Calculations on the (10-10) surface of TaIrAl [P-62m] (19.3 Å film) with DFT-PBEsol yield a surface energy of 2.80 J/m2. Calculations on WTi3Mo2C6 (100) [C2/m] (slab thickness = 13.7 Å) with vdW-DF3-opt2 (remark: doubtful: it includes the strain energy of another functional's geometry) yield a surface energy of 3.37 J/m2.